Computed values

carbon dioxide (CO2) (P4_2/mnm, no. 136)
functional: TPSS
ΔE relative to Cc: 936.6 meV/atom